DFT results

1. GaF3(01-12) (5-fold-coordinated site), reaction Ga* + 3 F* + CH4(g) → Ga vacancy + GaF2(CH3)(g) + HF(g) at a top Ga atom (originally bonded to 5 F), 2.01 nm² surface cell: rev-vdW-DF2//r2SCAN+rVV10 (remark: r2SCAN+rVV10 missed its lab check on which materials etch) overall reaction energy per removed atom 4.20 eV
2. solid In2O3 (space group Ia-3), etch reaction 1/2 In2O3(s) + 3 HCl(g) + 2 CH3CN(g) → InCl3(CH3CN)2(g) + 1.5 H2O(g): rev-vdW-DF2//r2SCAN+rVV10 (remark: only r2SCAN+rVV10 has a lab check's verdict) overall reaction energy per removed atom -1.57 eV